DFT results

Q: What does GW (G0W0 from PBE) give for Li6SbAs (space group P4/mmm) (1 + 1 superlattice)?
A: The calculated band gap is 1.46 eV.